Calculated properties

Task: estimate the r2SCAN result for MgCa [Pm3̄m, no. 221].
Answer: calculated band gap 0.00 eV

Task: estimate the r2SCAN+rVV10 result for GdRb₃F₆ [P3̄m1, no. 164].
Answer: calculated band gap 5.46 eV

Task: estimate the HSE06 result for NeSrTa₂O₆ [Amm2, no. 38].
Answer: calculated band gap 3.96 eV

Q: What does r2SCAN give for 6R-CaGe2 [R-3m]?
A: The calculated band gap is 0.00 eV.

Task: estimate the r2SCAN+rVV10 result for Cs2RhS2 [Ibam].
Answer: calculated band gap 0.00 eV

Task: estimate the HSE06 result for CuRbO [I4/mmm, no. 139].
Answer: calculated band gap 2.75 eV

Q: What does r2SCAN+rVV10 give for PuAsTe [P4/nmm, no. 129]?
A: The calculated band gap is 0.00 eV.

Task: estimate the PBE result for SrSO₄ (strontium sulfate) [Cmcm, no. 63].
Answer: calculated band gap 5.67 eV

Q: What does HSE06 give for YBa₂O₃Cl [P4/nmm, no. 129]?
A: The calculated band gap is 4.93 eV.

Q: What does HSE06 give for LuO₄I [P2₁, no. 4]?
A: The calculated band gap is 4.09 eV.

Task: estimate the GW (G0W0@r2SCAN) result for SnZr₂SrS₆ [Pmn2₁, no. 31] (start: r²SCAN).
Answer: calculated band gap 2.01 eV

Task: estimate the r2SCAN+rVV10 result for MgNaAs [P4/nmm, no. 129].
Answer: calculated band gap 1.71 eV

Task: estimate the r2SCAN+rVV10 result for ScPb₂TlS₄ [Cmmm, no. 65].
Answer: calculated band gap 0.69 eV

Task: estimate the r2SCAN+rVV10 result for RaThBr6 [P42/mcm].
Answer: calculated band gap 4.10 eV

Task: estimate the HSE06 result for CdMg₂F₆ [R3̄, no. 148].
Answer: calculated band gap 7.01 eV

Task: estimate the r2SCAN+rVV10 result for Bi₅TiDy₃ [Pnma, no. 62] (remark: 4f levels left out).
Answer: calculated band gap 0.00 eV

Task: estimate the PBE result for AuSm₂LiO₆ [P2₁/c, no. 14] (spin-restricted) (remark: 4f levels left out).
Answer: calculated band gap 1.82 eV

Q: What does HSE06 give for Ag₂VO₆As [P1̄, no. 2]?
A: The calculated band gap is 2.89 eV.

Q: What does r2SCAN+rVV10 give for Ba2MnO4 [I4/mmm]?
A: The calculated band gap is 0.78 eV.

Task: estimate the HSE06 result for La₂Si₂O₇ (lanthanum disilicate) [C2/m, no. 12].
Answer: calculated band gap 6.23 eV

Q: What does r2SCAN+rVV10 give for BaGa₂GeSe₆ (BGGSe) [P1, no. 1]?
A: The calculated band gap is 2.26 eV.
Measurements on BaGa2GeSe6 (trigonal, R3) find a band gap of 2.22 eV.

Q: What does HSE06 give for Cd₂BiI₇ [C2, no. 5]?
A: The calculated band gap is 3.62 eV.

Q: What does HSE06 give for PtI2 [I41/a]?
A: The calculated band gap is 1.97 eV.

Task: estimate the PBE result for CuNi₅Te₂ [I4/mmm, no. 139].
Answer: calculated band gap 0.00 eV